{"compound": "TaNbN2", "space_group": "P-6m2, #187", "method": "DFT (r2SCAN)", "V/N [Å³ per atom]": 10.8}
{"compound": "CuHgO2", "space_group": "P21/c", "method": "r²SCAN+U", "V/N [Å³ per atom]": 13.0}